Computed values

Task: estimate the PBEsol on HSE06 geometries result for N_i in α-alumina in R-3c, rhombohedral (charge +2, spin 1/2, about C1 symmetry, nucleus: Al with 6 O at 1.81 to 2.03 Å, 2.55 Å from the atom with the most spin) (remark: a lower, rearranged state exists; the isotropic part lacks core polarization).
Answer: ²⁷Al Fermi contact coupling A_iso 32.9 MHz and ²⁷Al dipolar hyperfine coupling b (A∥ = a_iso + 2b) 2.86 MHz

Q: What does PBEsol on HSE06 geometries give for As_Al in AlN (aluminum nitride) (charge +1, spin 1/2, about Cs symmetry, nucleus: Al with 4 N at 1.87 to 1.91 Å, 1.91 Å from the atom with the most spin) (remark: this charge is never the stable one; the isotropic part lacks core polarization)?
A: The ²⁷Al Fermi contact coupling A_iso is -6.05 MHz and the ²⁷Al dipolar hyperfine coupling b (A∥ = a_iso + 2b) is 0.72 MHz.